Calculated properties

HSE06 run on an O vacancy with 2 N in place of 2 O beside it near the interface of amorphous SiO2 on amorphous InGaZnO4 (model 2), 6.6 Å into the amorphous InGaZnO4 from interface 1 (remark: one site in one model; the glass itself may hold the carrier; the defect moves or rebonds away from this site; includes a wider rearrangement of the stack; an unsure charge correction; this method missed its lab check) finished: transition level above valence band of amorphous InGaZnO4 (+4/+3) = 2.00 eV, transition level above valence band of amorphous InGaZnO4 (+4/+2) = 2.01 eV
TASK run on near-interfacial O_i defect in an a-Al2O3/a-InGaZnO4 stack, 2.3 Å inside a-InGaZnO4 from interface 1, coordinated by 2 O (q = +2) or by 2 Ga and 1 Zn (q = -2) (remark: one site in one model; one charge is only metastable; the glass itself may hold the carrier; the defect moves or rebonds away from this site; the same calculation in HSE06 missed its lab check) finished: transition level above valence band of amorphous InGaZnO4 (+1/0) = -0.23 eV